DFT results

Eu4SrBr10 in R-3m, no. 166
functional: PBE+U
cell parameter a: 5.257 angstrom
lattice constant c: 64.44 angstrom

NbReS2Te2 in Pmn2_1, no. 31, +1.2% biaxial strain parallel to (001)
functional: r2SCAN+D3(BJ)
mean atomic volume: 22.5 A^3/atom